[DD-r2SCANH with spin-orbit coupling] AgHg2AlS4 [I-42m, tetragonal]: calculated band gap = 1.73 eV
[r2SCAN] TiNbN2 [P4/mmm, tetragonal], isolated As impurity: heat of solution of As on N's site = 2.62 eV, heat of solution of As on N's site at saturation = 3.72 eV, change of volume by one atom of As on N's site = 14.0 Å³
[r2SCAN+U] Mg7SnMo16O32 [I-42m, tetragonal]: calculated band gap = 2.62 eV
[HSE06 with spin-orbit coupling] K2Nb3Cl9 [C2/m]: calculated band gap = 1.52 eV
[r2SCAN] Sr2FeTaO6 [P21/c, monoclinic], (10-1) facet: surface energy = 1.32 J/m²
[HSE06] rhombohedral Bi2Te3 [R-3m]: calculated band gap = 1.06 eV [observed: band gap 0.15 eV (0 K)]
[r2SCAN+rVV10] BaIn2Se4 [Fddd, orthorhombic], (113) facet: surface energy = 0.52 J/m²
[HSE06] Ge5Te6 [C2/m]: calculated band gap = 0.00 eV
[HSE06] CrVO4-type InPO4: calculated band gap = 4.54 eV [observed: band gap 4.5 eV (orthorhombic)]
[r2SCAN+U] spinel MnO2: energy of formation = -1.77 eV per atom [observed: MnO2 (amorphous): formation enthalpy -502.5 kJ/mol]
[the study of adsorption in HSE06 (starting from r2SCAN+rVV10's structures)] In2SnSe [I-42d, tetragonal], (110) facet: adsorption energy of H by HSE06 = 0.47 eV
[r2SCAN] Ta11OsSi24 [C2, monoclinic]: calculated band gap = 0.00 eV
[r2SCAN] B33 HfPt [Cmcm], face: (1 1 1), rich: Pt: surface energy of the lowest termination of (111) at the Pt-rich limit = 1.72 J/m², work function of the lowest termination of (111) at the Pt-rich limit = 4.13 eV
[r2SCAN] Ru4Si3 [Pnma, orthorhombic]: net moment = 0.00 μB per atom
[r2SCAN] TaSn2 [Fddd]: energy of formation = 0.01 eV per atom
[r2SCAN] Ti8C3N4 [C2/m, monoclinic]: adsorption energy of F by r2SCAN = -1.946 eV
[r2SCAN] Rb3InO3 [P21/c, monoclinic]: density = 4.47 g/cm³, energy above competing phases = -9 meV/atom, cohesive energy = 3.41 eV/atom
[r2SCAN] Ba7CaZn16O24 [Fmmm, orthorhombic], (100) facet: surface energy = 0.81 J/m²
[rev-vdW-DF2] Si24TeSe47 [P1, triclinic]: density = 3.73 g/cm³, energy above competing phases = 19 meV/atom
[r2SCAN] tetragonal Mo5Si3, (411) facet: work function = 4.35 eV
[r2SCAN+U] Mg2VO4 [I4/mmm]: energy of formation = -2.46 eV per atom
[r2SCAN] TiNb5C4 [C2/m, monoclinic], (11-1) facet: work function = 3.34 eV
[r2SCAN+rVV10] Ni2Te4I [R-3m, rhombohedral]: exfoliation energy = 34.1 meV/Å²
[r2SCAN] SrPtIn [Pnma, orthorhombic], (112) facet: surface energy = 0.81 J/m²